DFT results

| Formula | System | Method | Remark | Carbon 1s binding energy minus that of carbon bonded to 3 hydrogen atoms and one nitrogen atom in gaseous ZrCp(NMe2)3 [eV] | Initial-state part of the C 1s shift (relative to C bonded to 3 H and N in gaseous ZrCp(NMe2)3) [eV] | Final-state (screening) part of the C 1s shift (relative to C bonded to 3 H and N in gaseous ZrCp(NMe2)3) [eV] |
|---|---|---|---|---|---|---|
| α-cristobalite SiO2(101) slab with single (Q3) silanols at a coverage of 4.9 nm⁻² | C atom (in C9H17N2O3Zr; bonded to 2 H, N and O) of the adsorbed product of the step O-Zr(C5H5)(NMe2)2* + O3 → O-Zr(C5H5)(NMe2)(NMeCH2-OOOH)* (earlier: ZrCp(NMe2)3 binds at O-H and loses NMe2 as HNMe2), adsorbate coverage of 0.61 per nm² | r2SCAN ΔSCF on r2SCAN+rVV10 geometries | not checked against measurements; the product may have lower forms | 1.77 | 2.68 | -0.91 |